DFT results

Formula; Space group; Theory; Remark; Mixing enthalpy with respect to C2/m CaBiBO₄ and C2/m CaBiAlO₄ [meV per atom]
Ca₂Bi₂AlBO₈; Cm, #8; r2SCAN+D3(BJ); doubtful: it includes the strain energy of another functional's geometry; 15.17